First-principles data

| crystal | case | method | remark | isotropic hyperfine parameter for ⁶⁹Ga [MHz] | smallest-magnitude principal value of the ⁶⁹Ga hyperfine tensor [MHz] | ⁶⁹Ga hyperfine tensor eigenvalue of second-largest magnitude [MHz] | largest-magnitude principal value of the ⁶⁹Ga hyperfine tensor [MHz] |
|---|---|---|---|---|---|---|---|
| amorphous Ga-Zn-O with Ga:Zn = 2:1 | Ga atom (neighbours O at 1.87, 1.91 and 1.94 Å; nearest metal Zn at 2.85 Å; 3.33 Å from the defect) with the most spin in its sphere at an O vacancy holding one H (charge 0; as H on metal; the missing O was bonded to 2 Ga and 2 Zn; nearest metals Zn at 1.9 Å, Ga at 2.0 Å, Zn at 2.4 Å, Ga at 2.4 Å and Zn at 3.4 Å) | HSE06 on r²SCAN geometries | not checked against measurements; a learned potential made the glass; it may ionize in a larger cell; this method's Ga and In couplings were 30 to 70% too small in two measured radicals; the isotropic part lacks core polarization; this form is never the stable one in HSE06 | 3005 | 2948 | 2949 | 3117 |
| amorphous InGaZnO4 with a low mass density of 4.75 g cm⁻³ | Ga atom (neighbours O at 1.84, 1.85, 1.89 and 2.02 Å; nearest metal Zn at 2.78 Å; 2.25 Å from the defect) at an O vacancy with one H 4.1 Å away (charge 0; as H on metal; the missing O was bonded to 1 In and 2 Ga; the metals nearest to the vacant site are In at 1.7 Å, Ga at 2.3 Å, Zn at 2.3 Å, Zn at 3.8 Å and Ga at 3.8 Å) | r2SCAN | not checked against measurements; a learned potential made the glass; this method's Ga and In couplings were 30 to 70% too small in two measured radicals; the isotropic part lacks core polarization; this form is never the stable one in HSE06 | 38.2 | 21.9 | 23.9 | 68.9 |